First-principles data

## W3Al8 (C2/m), (100) surface, 8.9 Å film
LDA results
surface energy σ: 2.52 J/m^2

## Sr₂ScBiO₆ (P2₁/c, no. 14)
DD-RSH-CAM results
calculated widest gap in the density of states around E_F: 5.052 eV
calculated electronic gap between occupied and empty levels: 5.052 eV

## Ba2SnBiO6 (Fm-3m), neutral Ba vacancy, 40-atom cell
HSE results
remark: doubtful
electronic DOS in a window of about ±0.4 eV centered on the Fermi energy: 0.069 states/eV per atom

## La₆CN₂O₃ (C2/m, no. 12), F substituting for O (site 1 of 2), 11.1% F doping
r²SCAN results
unit-cell parameter a: 16.22 Å
cell length b: 3.735 Å
c-axis length: 7.430 Å
⟨d_NN⟩ (dopant site, 6-fold coordination): 2.719 Å
atomic volume change ΔΩ/Ω_0: 0.162 %

## U2Pt2In (P4/mbm), (100) surface, 3.8 Å film
GGA-PBEsol results
remark: not the ground state
work function φ: 3.58 eV

## ordered HfSe₀.₂₅S₀.₇₅Te (Cm, no. 8)
LDA results
calculated energy gap: 0.00 eV

## BaSrSbI (R3m, no. 160), (112̄0)-oriented surface, 4.9 Å thick film
HSE results
⟨d_NN⟩: 3.219 Å
film thickness (nucleus to nucleus): 2.493 Å
minimum atomic pair distance r_min: 3.155 Å

## Sr₃ScIn₁₂ (P4/mmm, no. 123)
r2SCAN+D3(BJ)-ATM results
electronic DOS in a window of about ±0.4 eV centered on the Fermi energy: 0.477 states/eV per atom

## thallium(I) fluoride, (010) film, ~9 Å thick
HSEsol results
calculated energy gap: 3.55 eV

## YZrN₂ (R3̄m, no. 166)
WC results
electronic DOS in a window of about ±0.4 eV centered on the Fermi energy: 0.224 states/eV per atom

## TaSi₄C₅ (P3m1, no. 156), Ga substituting for Ta, sublattice concentration 1/4
optB88-vdW results
electronic DOS in a window of about ±0.4 eV centered on the Fermi energy: 0.097 states/eV per atom

## PdAgTl2Cl6 (I4/m), In substituting for Tl, 1 in 6
PET-OMat-S (machine-learned potential) results
ΔE_sub: 0.48 eV

## Ta₇Cr (R3̄m, no. 166)
v2-sregTM results
electronic DOS in a window of about ±0.4 eV centered on the Fermi energy: 1.248 states/eV per atom

## Ca₃IrNi₆B₂ (C2/m, no. 12)
HSE results
electronic DOS in a window of about ±0.4 eV centered on the Fermi energy: 0.344 states/eV per atom

## ordered In₀.₇₅Ga₀.₁₂₅Al₀.₁₂₅P (R3m, no. 160), neutral P vacancy (site 4 of 8), supercell size: 48 atoms
HSE results
remark: doubtful: a hybrid seldom loses a moment, so this one has probably kept a false state from its start
calculated widest gap in the density of states around E_F: 0.759 eV
calculated electronic gap between occupied and empty levels: 0.000 eV
total magnetization of the cell: 0.000 Bohr magnetons
largest single-site spin moment (m_max): 0.000 Bohr magnetons

## LaVNiP₂ (I4̄m2, no. 119), (100)-oriented surface, 7.6 Å thick film
vdW-DF results
work function φ: 3.44 eV

## MnPt₇ (I4/mmm, no. 139), neutral Mn vacancy, supercell size: 32 atoms
HSE03 results
electronic DOS in a window of about ±0.4 eV centered on the Fermi energy: 0.777 states/eV per atom
spin polarization near the Fermi level: -11.88 %
largest single-site spin moment (m_max): 4.487 Bohr magnetons

## Ba₃Ga₂, (110) film, ~12 Å thick
GGA-PBEsol results
work function φ: 2.35 eV

## Zr₃PtPd₂Zn₃ (P6̄2m, no. 189)
LDA results
remark: doubtful: it includes the strain energy of another functional's geometry
enthalpy of formation: -0.65 eV/atom

## Li₂CuAs (P3̄m1, no. 164), neutral Li vacancy (site 2 of 2), supercell size: 32 atoms, reference: pure elements
HSE results
remark: doubtful: it includes the strain energy of another functional's geometry
formation energy: 1.02 eV

## ordered Mg₀.₂Cd₀.₂Zn₀.₆Te, (010) film, thickness ≈ 9 Å, indices referred to the ordered cell, O substituted for the outermost Te
HISS results
calculated smallest direct gap: 2.390 eV

## beta-MoGe2 (I4/mmm), Pb substituting for Mo, 1 in 9
r2SCAN+rVV10 results
ΔE_sub: 5.21 eV

## Mg₂MnCdS₂Te₂ (Cm, no. 8)
PBEsol+DMFT results
calculated energy gap: 2.15 eV

## ScSbSe₂Te, sheet
r2SCAN+rVV10 results
remark: doubtful
VBM depth below vacuum: 5.00 eV